DFT results

TlPbI3 (thallium lead iodide) in Pm-3m, no. 221 by PBE (remark: doubtful) -> average electronic part of the relative permittivity 5.998, direction-averaged n(0) 2.449
ordered Mg0.2Hg0.8S in I-4m2, no. 119 by PET-OMat-S (machine-learned potential) -> bulk modulus B0 50 GPa
Al2InO6Sc in R3, no. 146, +2% (10-10) biaxial strain by PBEsol -> elastic strain energy 7.259 meV/atom, average in-plane stress (σxx + σyy)/2 (tensile > 0) 6.037 GPa
O6RuSr2Zr in I4/m, no. 87, -2.4% (100) biaxial strain by PBEsol -> computed band gap Eg 0.00 eV